N12 predicts that CdCaCs2P2 (P-4m2) has a bulk modulus of 19 GPa. PBEsol gives NbSrF7 (P2_1/m) a bulk modulus of 54 GPa. HISS+SOC gives AlCu4Hf (F-43m) a bulk modulus of 139 GPa. r2SCAN predicts that KTlSn2Br6 (R3) (remark: doubtful: it relaxed to a cell whose proportions differ from the given one's by over 8%) has a bulk modulus of 7 GPa. LDA gives SnGe2SeTe2 (P3m1) a bulk modulus of 45 GPa. MACE-MPA-0 (machine-learned potential) gives Zr2HfSr2O8 (C2/m) a bulk modulus of 99 GPa. PBEsol predicts that AlGa2PAs2 (P3m1) has a bulk modulus of 75 GPa. PBEsol gives Sn2Rh3Sr (P6mm) a bulk modulus of 116 GPa. PET-OMat-S (machine-learned potential) gives RuFeBaO6 (P312) a bulk modulus of 79 GPa. PBEsol predicts that NbAlPb2O6 (P4/mmm) has a bulk modulus of 185 GPa. PET-OMAD-S (machine-learned potential) predicts that Al2Li2TeSe3 (C2) has a bulk modulus of 35 GPa. MACE-MPA-0 (machine-learned potential) predicts that Cd3HgS2Se2 (Pmm2) has a bulk modulus of 44 GPa.